Simulation summary

intermetallic CaMn$_{4}$Al$_{8}$ (I4/mmm, tetragonal) by r²SCAN → energy of formation -0.29 eV per atom
MgHf3O (Cmcm) by r²SCAN → net moment 0.00 μB per atom
Cd3SbCl3 (Pm) by r2SCAN+rVV10 → computed band gap 0.98 eV
Nd$_{3}$NSe$_{3}$ (Pnma, orthorhombic) by Boltzmann equation in r2SCAN → share of the lattice thermal conductivity that is tunnelling between modes at 300 K by the Boltzmann equation in r2SCAN 8.43 %, ratio of the best direction's lattice thermal conductivity to the worst's at 300 K by the Boltzmann equation in r2SCAN 3.18, lattice thermal conductivity in its worst direction at 300 K by the Boltzmann equation in r2SCAN 0.95 W/(m K), mean width of the phonons, as a share of their frequency, at 300 K by the Boltzmann equation in r2SCAN 1.39 %, mean lattice thermal conductivity in r2SCAN at 300 K 1.79 W/(m K)
InOBr (Pmmn), temperature: 300 by HSE06+D3 → lattice thermal conductivity along c at 300 K by the Boltzmann equation in HSE06 0.81 W/(m K)
gallium titanium oxide (Ga$_{2}$Ti$_{2}$O$_{7}$) (P2$_{1}$/c, monoclinic) by r2SCANh (remark: without LO-TO splitting) → top optical phonon 1030 cm⁻¹
iron iridium silicide (Fe$_{6}$IrSi) (P4/mmm, tetragonal) by r²SCAN → density 9.54 g/cm³, energy above competing phases 72 meV/atom, cohesive energy 5.11 eV/atom, states at Fermi level 0.77 per eV per atom
intermetallic PdAu (I4$_{1}$/amd, tetragonal) by r²SCAN → volume 16.2 Å³ per atom
intermetallic Li$_{10}$BaMg$_{2}$ (Fmmm, orthorhombic) by linear response in PBEsol → electron-phonon coupling λ 0.42
Ca$_{2}$NiTeO$_{6}$ (P2$_{1}$/c, monoclinic), temperature: 300 by Boltzmann equation in PBEsol (remark: without scattering by spins) → mean lattice thermal conductivity at 300 K by the Boltzmann equation in PBEsol 4.62 W/(m K), lattice thermal conductivity in its worst direction at 300 K by the Boltzmann equation in PBEsol 4.41 W/(m K), ratio of the best direction's lattice thermal conductivity to the worst's at 300 K by the Boltzmann equation in PBEsol 1.15
intermetallic LaNi$_{4}$Zn$_{8}$ (I4/mmm, tetragonal) by phonons alone in r2SCAN, at 300 K → mean free path of electrons at 300 K in r2SCAN 4.5 nm
BiAs$_{2}$S$_{4}$ (P1, triclinic) by r2SCAN's bands fitted to HSE06's (with spin-orbit coupling) → band gap of the bands used, in HSE06 with spin-orbit coupling 1.36 eV